SrH2PbO2Br2 [Cm, No. 8] by DFT-r2SCAN -> volume 19.6 Å³/atom